First-principles data

Compound  Symmetry  Case  Theory  Remark  Result
monolayer boron phosphide on a polar monolayer of CuInP2Se6  -  2×2 on 1×1 cells, the polar layer strained to fit, the polar layer's dipole away from boron phosphide, which lies on its side without the Cu  HSE06-D3(BJ) on r²SCAN+rVV10 geometries  not checked against measurements  out-of-plane electrostatic potential difference Δφ, vacuum above minus below -0.272 V
amorphous Al2O3 with 7.2 OH per nm²  -  Ru atom (in a molecule with no bond to the surface; bonded to 10 C) of intact adsorbed (benzene)(1,3-cyclohexadiene)ruthenium, coverage 0.90 per nm²  PBEsol ΔSCF on r²SCAN+rVV10 geometries  its lab check passed, but had no case like this; one small patch, and a learned potential made the glass; the surface is metastable, as it has a lower form; its calibration, in a metal, may not carry over; less sure for a transition metal in a compound  Ru 3d5/2 core ionization energy (relative to the vacuum level of the surface with no adsorbate, calibrated using one experimental peak) 284.75 eV
amorphous InGaO_x (In/Ga = 1/2)  -  O atom (bonded to 2 In and 2 Ga; 3.98 Å from the defect) at interstitial H (charge -1; as H on metal; nearest metals Ga at 1.5 Å, Ga at 2.8 Å, Ga at 3.0 Å, Ga at 3.3 Å and In at 3.4 Å)  DFT-r2SCAN  not checked against measurements; a learned potential made the glass; usually not the lowest form at this charge; without the cell's charged background, about 0.2 eV higher per unit of positive charge; with the core hole its sign may differ  O 1s binding energy shift without final-state effects, relative to the O average in the defect-free film 0.29 eV; initial-state chemical shift of the O 1s XPS binding energy from the same atom's defect-free value -0.09 eV
S on O's site near the interface of amorphous HfO2 on monolayer WS2  -  0.7 Å into the amorphous HfO2 from interface 1, at a site bonded to 2 Hf, Fermi level at the VBM of monolayer WS2, against orthorhombic S8 and O2 molecules  HSE06+D3(BJ)  one site in one model; not converged with the cell's size; not checked against measurements  defect formation energy E<sub>f</sub> for q = +2 0.88 eV
Co(tmeda)Cl2 adsorbed on Co/Si-terminated CoSi(100) precovered with 10.2 H per nm²  -  1.56 nm² cell, tmeda: tetramethylethylenediamine  rev-vdW-DF2  this method missed its lab check on clean surfaces  adsorption energy E<sub>ads</sub> (negative = bound) -1.49 eV; adsorption energy relative to that on the clean surface (positive = destabilized) 2.22 eV
Cu<sub>2</sub>O(111) (clean surface)  -  O atom (bonded to H and C) of intact adsorbed HCOOH, surface coverage 0.81 nm⁻²  HSE06 ΔSCF on r²SCAN+rVV10 geometries  its lab check passed, but had no case like this; another termination may be more stable; the surface is metastable, as it has a lower form; partly dissociated, with a bond stretched by over 18%; includes a rearrangement of the slab; less sure, as electrons probably drifted into a level that the hole pulls down  O 1s core ionization energy (relative to the vacuum level of the surface with no adsorbate, calibrated using one experimental peak) 537.94 eV; binding energy offset of the oxygen 1s photoemission peak from the substrate's own peak 2.27 eV
reaction AlH3(N(CH3)3)* → AlH2(N(CH3)3)* + H* on Al-terminated θ-CuAl2(001) precovered with 2.2 Me-amd per nm²  -  1.83 nm² cell, Me-amd: N,N'-dimethylacetamidinate  harmonic transition-state theory on r²SCAN+rVV10//rev-vdW-DF2  the same calculation in rev-vdW-DF2 missed its lab check on clean surfaces' barriers; the layer has a lower arrangement that the search missed; the layer rearranges into a higher form than its reference, and a lower one may exist; may be too fast, as any rise to the separated fragments isn't counted  log10(k<sub>1</sub>/s⁻¹), forward step, T = 200 °C 6.9; log10(k<sub>1</sub>/s⁻¹), forward step, T = 300 °C 8.1; log10(k<sub>1</sub>/s⁻¹), forward step, T = 400 °C 8.9; log10 of the reactive sticking coefficient at 300 °C, neglecting site blocking by the layer 0.0
hydroxylated monoclinic HfO2(-111), with 2.3 terminal OH and 2.3 bridging OH per nm²  -  C atom (in C5CrO5; bonded to O and Cr; C-O 1.15 Å, C-Cr 1.84 Å) of the adsorbed product of the step Cr(CO)6 → Cr(CO)5* + CO, coverage 0.76 per nm²  r²SCAN ΔSCF on r²SCAN+rVV10 geometries  not checked against measurements; the product may have lower forms  initial-state term of the C 1s core-level binding-energy shift relative to C with O and Cr neighbours in gaseous Cr(CO)<sub>6</sub> -0.73 eV
N<sub>5</sub>Ta<sub>4</sub>  I4/m, #87  migration of the chromium interstitial  DFT-r2SCAN  -  net Bader charge of the Cr atom in the transition state 1.56 e; local magnetic moment on Cr in the transition state 2.44 μ_B; transition-state relaxation volume 10.6 Å³; shortest Cr-N interatomic distance at the saddle point 2.04 Å
reaction Ru(chd)* → Ru(cyclo[CH2CHCHCHCHCH])* + H* on Ru(10-15) precovered with 13.3 O per nm²  -  1.35 nm² cell, chd: 1,3-cyclohexadiene  rev-vdW-DF2  this method puts whole depositions too far uphill; the layer rearranges into a higher form than its reference, and a lower one may exist; the search may have missed a lower arrangement of the layer  reaction energy for separately adsorbed reactants and products 0.71 eV
transition state for the gas-phase ligand-exchange reaction ReF<sub>6</sub> + SiH<sub>2</sub>Cl<sub>2</sub> → ReClF<sub>5</sub> + SiH<sub>2</sub>ClF  -  on the doublet surface  ωB97X-D3(BJ)  -  bond-breaking Re···F distance 2.13 Å; Mayer bond order (MBO) of the Re–F bond being broken 0.41; bond-breaking Si···Cl distance 2.37 Å; Mayer bond order (MBO) of the Si–Cl bond being broken 0.59; bond-forming Re···Cl distance 2.44 Å; Mayer bond order of the forming Re-Cl bond 0.71
sublimation In2(C7H16NO)2(tBu)4(s) → In2(C7H16NO)2(tBu)4(g) (C7H16NO has SMILES CC(C)(C)NCCC[O-])  -  disordered molecular solid treated as ordered, C2/c symmetry, primitive cell of 4 formula units, packing assumed from the corresponding gallium compound  rev-vdW-DF2  this method missed its lab check on differences between like compounds; this functional's sublimation energies depend on the pseudopotentials  electronic sublimation energy (no vibrational corrections) 172.6 kJ mol⁻¹; molar enthalpy of sublimation at T = 298 K, taken as the electronic sublimation energy minus 2RT 167.6 kJ mol⁻¹; rigid-molecule static sublimation energy (in-crystal molecular geometry) 197.4 kJ mol⁻¹; molecular relaxation energy (gas-phase minimum minus isolated molecule at its crystal geometry) -24.9 kJ mol⁻¹
quartz (O<sub>2</sub>Si)  P3<sub>2</sub>21, #154  germanium-for-silicon substitution adjacent to a hafnium-for-silicon substitution (Ge<sub>Si</sub>–Hf<sub>Si</sub>), charge -1, spin 1/2, about C1 symmetry, nucleus: Ge with 4 O at 1.79 to 1.96 Å, part of the defect and with the most spin  PBEsol on HSE06 geometries  a lower, rearranged state exists  nuclear quadrupole coupling constant C<sub>Q</sub> of ⁷³Ge 33.6 MHz; integrated spin magnetization in the atom's Voronoi volume 0.494 electrons
zinc-blende Si<sub>0.5</sub>Ge<sub>0.5</sub>  F-43m, #216  cobalt-for-silicon substitution (Co<sub>Si</sub>), an ordered alloy, charge 0, spin 1/2, about C3v symmetry, nucleus: Ge with 1 Co at 2.35 Å and 3 Si at 2.40 Å, 2.35 Å from the atom with the most spin  DD-PBE0 on HSE06 geometries  may be spin-contaminated; the isotropic part lacks core polarization  a<sub>iso</sub>(⁷³Ge) -36.0 MHz; ⁷³Ge anisotropic hf coupling A<sub>aniso</sub> (A∥ = A<sub>iso</sub> + 2A_aniso) -3.82 MHz
reactant complex of the gas-phase abstraction MoH2(EtCp)2 + OH → MoH(EtCp)2 + H2O  -  calculated as a doublet  PW6B95-D3(BJ)//ωB97X-D3(BJ)  not checked against measurements  enthalpy minus the summed enthalpies of the isolated reactants, all at 298 K -138.8 kJ mol⁻¹
Ge(001)-(2×1) surface terminated with hydrogen except at the reaction site  -  band of the antisymmetric B-H stretch of BH2 bonded to two Ge (one mode per cell) at the reacting site after the step B2H6(g) → BH3* + BH3(g) (at the two atoms of one dimer (bare Ge and bare Ge)), computational cell 2.6 nm² in area  r²SCAN+rVV10  the product may have lower forms  wave number (harmonic) 2623 1/cm; anharmonicity-corrected wavenumber (Morse model) 2520 1/cm; harmonic wavenumber after deuteration (H → D) 1965 1/cm
single Zr adatom at a densely packed step edge of Ta(110)  -  -  transition-state theory on r²SCAN+rVV10 with PBEsol's prefactor  this method missed its lab check on barriers; the slab's magnetism may be an artefact  hopping rate per path for step descent at 25 °C 1.9e-14 s⁻¹; hopping rate per path for step descent at 100 °C 3.3e-09 s⁻¹; hopping rate per path for step descent at 250 °C 0.0031 s⁻¹; hopping rate per path for step descent at 400 °C 6.3 s⁻¹
Ni adatom at the S surface of suspended single-layer Janus 2H-WSSe  -  -  rev-vdW-DF2  such values missed their lab check  (+1/0) CTL above the VBM -0.21 eV; (+1/0) CTL below the CBM 1.96 eV; absolute (+1/0) transition level (vacuum level = 0) -5.85 eV
tetragonal perovskite BaO<sub>3</sub>Ti  -  carbon-for-oxygen substitution (C<sub>O</sub>), Wyckoff position 2c, coordinated by 2 Ti at an average distance of 1.99 Å  DD-RSH-CAM  the perfect host is probably unstable at 0 K  nearest-neighbour distance d<sub>NN</sub> of C (neighbour: O), charge +6 1.26 Å; displacement of C from the lattice site in charge state +6 2.83 Å
amorphous Ga<sub>2</sub>O<sub>3</sub>  -  O atom (bonded to 3 Ga; 3.09 Å from the defect) at an O vacancy (charge 0; the missing O was bonded to 3 Ga; nearest metals Ga at 1.4 Å, Ga at 1.5 Å, Ga at 2.8 Å, Ga at 3.2 Å and Ga at 3.3 Å)  DFT-r2SCAN  such values missed their lab check; a learned potential made the glass  C_Q (e²qQ/h) of ¹⁷O 5.65 MHz; η (EFG) 0.51
dissociation of adsorbed AlH<sub>3</sub> into adsorbed AlH<sub>2</sub> and H on Pt(111)  -  -  harmonic transition-state theory on RPBE//rev-vdW-DF2  -  log10(k<sub>1</sub>/s⁻¹), forward step, T = 200 °C 13.0; log10(k<sub>1</sub>/s⁻¹), forward step, T = 300 °C 13.1; log10(k<sub>1</sub>/s⁻¹), forward step, T = 400 °C 13.1; base-10 logarithm of the reactive sticking coefficient at 300 °C 0.0
reaction of aqueous Au(C<sub>3</sub>H<sub>4</sub>N<sub>2</sub>)(OH) with C<sub>3</sub>H<sub>3</sub>N<sub>2</sub>⁻ to form Au(C<sub>3</sub>H<sub>3</sub>N<sub>2</sub>)<sub>2</sub>⁻ and H<sub>2</sub>O  -  ligand, in any protonation state: imidazole  ωB97M-V/SMD//B3LYP-D4 with no outer waters  this method missed its lab check; the method's mean absolute error on like measurements is 9.3 log units  common logarithm of the equilibrium binding constant at 25 °C 10.4; standard molar Gibbs energy of reaction at 25 °C -59.6 kJ mol⁻¹
AlN  -  palladium-for-aluminum substitution (Pd<sub>Al</sub>), charge +1, spin 1, about C3v symmetry, nucleus: N with 3 Al at 1.88 to 1.91 Å and 1 Pd at 2.04 Å, 2.04 Å from the atom with the most spin, mean of 3 alike  PBEsol on HSE06 geometries  -  a<sub>iso</sub>(¹⁴N) 6.87 MHz; ¹⁴N anisotropic hyperfine constant b (A∥ = a + 2b) 5.44 MHz; quadrupolar coupling constant C<sub>Q</sub> for nitrogen-14 2.85 MHz; integrated spin magnetization in the atom's Voronoi volume 0.303 electrons
rutile TiO<sub>2</sub>, clean (110) surface  -  ordered monolayer of the carboxylic acid C11H5F17O2 (R-COOH → RCOO* + H*, R = 1H,1H,2H,2H-perfluorodecyl, H* on a surface anion)  r²SCAN+rVV10 on rev-vdW-DF2 geometries  not checked against measurements; sensitive to the slab's thickness; a small difference, which magnifies errors; at one density or more, protons moved, so the layer isn't quite the equation's product  differential reaction energy per molecule from 2.61 to 3.49 molecules/nm² (negative = favorable) -1.6 eV
gas-phase silylation Ti(CH3)2Cp2 + Si2H6 → Ti(SiH3)(CH3)Cp2 + SiH3CH3  -  -  transition-state theory with Eckart tunneling on PBE0-D3(BJ)//ωB97X-D3(BJ)  not checked against measurements; part of the path wasn't followed, so the barrier may be higher  log₁₀ of the second-order rate constant (cm³ molecule⁻¹ s⁻¹) in the infinite-pressure limit at 100 °C -40.4; log₁₀ of the second-order rate constant (cm³ molecule⁻¹ s⁻¹) in the infinite-pressure limit at 200 °C -35.0; log₁₀ of the second-order rate constant (cm³ molecule⁻¹ s⁻¹) in the infinite-pressure limit at 300 °C -31.5; log₁₀ of the second-order rate constant (cm³ molecule⁻¹ s⁻¹) in the infinite-pressure limit at 400 °C -29.0
formation of [Pb(C<sub>2</sub>H<sub>3</sub>O<sub>2</sub>)<sub>2</sub>(H<sub>2</sub>O)] and 2 H<sub>2</sub>O from [Pb(C<sub>2</sub>H<sub>3</sub>O<sub>2</sub>)(H<sub>2</sub>O)<sub>3</sub>]⁺ and C<sub>2</sub>H<sub>3</sub>O<sub>2</sub>⁻ in aqueous solution  -  ligand, in any protonation state: acetate  PBE0-D3(BJ)/SMD//B3LYP-D4 with 12 explicit outer waters  the same calculation in ωB97M-V/SMD missed its lab check; the method's mean absolute error on like measurements is 3.3 log units  common logarithm of the equilibrium binding constant at 25 °C 2.3
Rh substituting for one Ni atom 1.7 Å beneath the (100) surface of ferromagnetic Ni  -  -  RPBE on rescaled rev-vdW-DF2 geometries  the same calculation in rev-vdW-DF2 missed its lab check on pure metals  ΔE for host + Rh(s) → host with Rh replacing one Ni + Ni(s, ferromagnetic) 0.07 eV; segregation energy relative to the equivalent site 5.2 Å below the surface (negative if this site is favored) -0.01 eV
Si DB with three O nearest neighbours near the Si(001)/SiO<sub>2</sub> interface (model #3)  -  3.6 Å into the amorphous SiO2 from interface 2, total charge 0, reaction: Si-H + H2O → Si-OH + H2  RPBE + transition-state theory with a kT/h prefactor  one path at one site in one model; not checked against measurements  log10(k<sub>forward</sub> [s⁻¹]), ZPE included, at 125 °C -3.0; log10(k<sub>forward</sub> [s⁻¹]), ZPE included, at 400 °C 3.7; log10(k<sub>reverse</sub> [s⁻¹]) at 125 °C, incl. ZPE -14.0; log10(k<sub>reverse</sub> [s⁻¹]) at 400 °C, incl. ZPE -2.8
amorphous InGaO_x (In/Ga = 1/1)  -  O atom (bonded to 2 In and 1 Ga; to 3 In and 1 Ga without the defect; 3.31 Å from the defect) at interstitial H (charge +1; as a hydroxyl; nearest metals Ga at 2.5 Å, In at 2.6 Å, In at 2.9 Å, Ga at 3.1 Å and Ga at 3.2 Å)  LAK on r²SCAN geometries  such values missed their lab check; a learned potential made the glass; the sign means little, as η is near 1  C_Q (e²qQ/h) of ¹⁷O -3.89 MHz
amorphous multicomponent oxide with In, Ga and Zn cations in a mole ratio of 1:1:4  -  Zn atom (bonded to 4 O; 3.13 Å from the defect) at an O vacancy holding one H (charge +1; as H on metal; the missing O was bonded to 2 Ga and 2 Zn; nearest metals Ga at 1.8 Å, Ga at 1.9 Å, Zn at 2.5 Å, Zn at 2.7 Å and Zn at 3.3 Å)  DFT-r2SCAN  not checked against measurements; a learned potential made the glass; includes a lasting rearrangement of the glass; without the cell's charged background, about 0.2 eV higher per unit of positive charge; with the core hole its sign may differ  Zn 1s binding energy shift without final-state effects, relative to the Zn average in the defect-free film 0.64 eV; initial-state chemical shift of the Zn 1s XPS binding energy from the same atom's defect-free value 0.22 eV
amorphous multicomponent oxide with In, Ga and Zn cations in a mole ratio of 1:2:1  -  O atom (bonded to 1 In, 2 Ga and 1 Zn; 3.19 Å from the defect) at an O vacancy with one H 3.9 Å away (charge -1; as H on metal; the missing O was bonded to 1 In, 2 Ga and 1 Zn; the metals nearest to the vacant site are Ga at 1.8 Å, In at 2.0 Å, In at 2.2 Å, Zn at 2.5 Å and In at 3.2 Å)  DFT-r2SCAN  such values missed their lab check; a learned potential made the glass; the structure isn't a minimum in HSE06; metals trap two of the electrons, and in HSE06 such forms are almost never as stable as charge +1  C_Q (e²qQ/h) of ¹⁷O 2.09 MHz; η (EFG) 0.45
CH<sub>3</sub>CH(CH<sub>3</sub>)NCH<sub>2</sub>(ads) → CH<sub>3</sub>CH(CH<sub>3</sub>)NCH(ads) + H(ads) on Al-terminated NiAl(100)  -  -  harmonic transition-state theory on rev-vdW-DF2  this method missed its lab check on barriers  log10(k<sub>1</sub>/s⁻¹), forward step, T = 200 °C 7.7; log10(k<sub>1</sub>/s⁻¹), forward step, T = 300 °C 8.6; log10(k<sub>1</sub>/s⁻¹), forward step, T = 400 °C 9.4; log10 k<sub>b</sub> (s⁻¹ per site, unit coverages) at 300 °C 4.6; base-10 logarithm of the reactive sticking coefficient at 300 °C 0.0